Within BLYP, the (100) surface of YTi2Al4 in I4/mmm (6.8 Å film) (remark: doubtful: it includes the strain energy of another functional's geometry) is found to have a surface energy of 1.15 J/m².
Within DFT (PBEsol), the Sn_Pb defect in intermetallic SrYPb6 in Fm-3m, no. 225 (sublattice concentration 1/24) (remark: doubtful) is found to have a density of states within about 0.4 eV of the Fermi level of 0.445 states/eV per atom.
The neutral Sn_Si defect (site 2 of 9) in ordered Sn0.0625Ge0.375Si0.5625 in Pm, no. 6 (32 atoms per supercell) was studied in HSE06 hybrid DFT, where its calculated widest gap near the Fermi level equals 0.604 eV and its calculated gap between filled and empty levels equals 0.604 eV.
Within DFT (PBEsol), intermetallic CoPt4Pd in P4/mmm, no. 123 is found to have a bulk modulus of 262 GPa.
Within SOGGA, Ti2Ru4SnGe (titanium ruthenium tin germanide) in P4/mmm, no. 123 (remark: doubtful: it includes the strain energy of another functional's geometry) is found to have an energy of mixing from TiRu2Ge and TiRu2Sn in the Fm-3m structure of 14.47 meV/atom.
The (100) surface of BaRu2Ge2 in Fddd (6.3 Å film) was studied in HSE06 hybrid DFT (remark: doubtful: it includes the strain energy of another functional's geometry), where its surface energy equals 1.38 J/m².
Within LAK, the (11-20) surface of Pb2SnS2Te in P-3m1 (8.5 Å film) is found to have an ionization potential of 4.57 eV.
Within BEEF-vdW, the intermetallic LaNi4In6(100) surface in I-42m, no. 121 (slab thickness = 10.0 Å) (remark: doubtful: it includes the strain energy of another functional's geometry) is found to have a surface energy of 1.22 J/m².
the intermetallic Co3Ag(11-20) surface in P-6m2, no. 187 (slab thickness = 3.9 Å) was studied in MACE-MPA-0 (machine-learned potential), where its surface energy equals 1.74 J/m².
The (11-20) facet of PtPd2Ge4 (platinum palladium germanide) in R-3m, no. 166 (slab thickness = 9.8 Å) was studied in optB88-vdW, where its work function equals 4.54 eV.
Li2MgCdAs2 (lithium magnesium cadmium arsenide) in P-4m2, no. 115 was studied in r2SCAN meta-GGA, where its shear modulus (Hill average) equals 37.12 GPa, its Young's modulus (Hill average) equals 89.86 GPa, its elastic constant C11 equals 103.3 GPa, its elastic constant C12 equals 23.88 GPa, its elastic constant C13 equals 28.49 GPa and its elastic constant C33 equals 96.97 GPa.
Within TM, the neutral v_Rh defect in MgRh2Si (magnesium rhodium silicide) in Cmcm, no. 63 (24 atoms per supercell) is found to have a density of states within about 0.4 eV of the Fermi level of 0.501 states/eV per atom.
intermetallic Ta2Nb2Ru5Co in Cm, no. 8 was studied in r2SCAN meta-GGA, where its volume equals 15.0 Å³ per atom.
The (010) surface of K2AgVS4 in Fddd (12.8 Å film) was studied in HSE06 hybrid DFT, where its ionization potential equals 5.37 eV.
Cr2Ga in I4/mmm was studied in DFT (PBEsol), where its density of states within about 0.4 eV of the Fermi level equals 0.791 states/eV per atom.
Within r2SCAN+D3(BJ), a 2D sheet of Sc2S2BrI in Pmm2, no. 25 (1-layer-thick film) (remark: doubtful) is found to have a mean electron effective mass of 0.95 electron masses.